LaHBr₂ (P6₃/mmc); r2SCAN+rVV10; n(La 5d) per atom summed over filled states 1.8; n(La 4f) per atom summed over filled states 0.2; barycentre of the filled part of the La 4f band referenced to the valence band edge Ev -0.82 eV; n(H 1s) per atom summed over filled states 1.1; barycentre of the filled part of the H 1s band referenced to the valence band edge Ev -1.10 eV; n(Br 4p) per atom summed over filled states 5.3
Pr₂Pd₂O₅ (P4₂/m); r2SCAN; n(Pr 5d) per atom summed over filled states 1.3; barycentre of the filled part of the Pr 5d band referenced to the valence band edge Ev -3.37 eV; n(Pd 4d) per atom summed over filled states 8.6; barycentre of the filled part of the Pd 4d band referenced to the valence band edge Ev -2.28 eV; n(O 2p) per atom summed over filled states 4.9; barycentre of the filled part of the O 2p band referenced to the valence band edge Ev -3.21 eV
pyrochlore Sm₂Ru₂O₇; r2SCAN; n(Sm 5d) per atom summed over filled states 1.2; barycentre of the filled part of the Sm 5d band referenced to the valence band edge Ev -4.63 eV; n(Ru 4d) per atom summed over filled states 5.9; barycentre of the filled part of the Ru 4d band referenced to the valence band edge Ev -3.54 eV; n(O 2p) per atom summed over filled states 4.9; barycentre of the filled part of the O 2p band referenced to the valence band edge Ev -4.20 eV
orthorhombic CeFeO₃; r2SCAN+U; n(Ce 5d) per atom summed over filled states 1.2; barycentre of the filled part of the Ce 5d band referenced to the valence band edge Ev -4.98 eV; n(Ce 4f) per atom summed over filled states 1.2; barycentre of the filled part of the Ce 4f band referenced to the valence band edge Ev -0.44 eV; n(Fe 3d) per atom summed over filled states 5.7; barycentre of the filled part of the Fe 3d band referenced to the valence band edge Ev -7.47 eV
Pd₄Ge₃Si (Pm); r2SCAN; n(Si 3p) per atom summed over filled states 2.6; barycentre of the filled part of the Si 3p band referenced to the Fermi energy -4.21 eV
C₁₁H₂₂INO₂ (P2₁); r2SCAN+rVV10; n(C 2p) per atom summed over filled states 2.9; barycentre of the filled part of the C 2p band referenced to the valence band edge Ev -5.19 eV; n(H 1s) per atom summed over filled states 0.7; barycentre of the filled part of the H 1s band referenced to the valence band edge Ev -5.41 eV; n(O 2p) per atom summed over filled states 4.8; barycentre of the filled part of the O 2p band referenced to the valence band edge Ev -3.97 eV
NaAsF₆ (Fm3̄m); r2SCAN; n(As 4s) per atom summed over filled states 0.6; barycentre of the filled part of the As 4s band referenced to the valence band edge Ev -8.33 eV; n(As 4p) per atom summed over filled states 0.9; barycentre of the filled part of the As 4p band referenced to the valence band edge Ev -4.55 eV; n(F 2p) per atom summed over filled states 5.6; barycentre of the filled part of the F 2p band referenced to the valence band edge Ev -1.62 eV
FeHf(SO4)3 (Cc); r2SCAN+U; n(Fe 3d) per atom summed over filled states 6.1; barycentre of the filled part of the Fe 3d band referenced to the valence band edge Ev -3.29 eV; n(Hf 5d) per atom summed over filled states 1.6; barycentre of the filled part of the Hf 5d band referenced to the valence band edge Ev -6.67 eV; n(S 3p) per atom summed over filled states 1.2; barycentre of the filled part of the S 3p band referenced to the valence band edge Ev -8.43 eV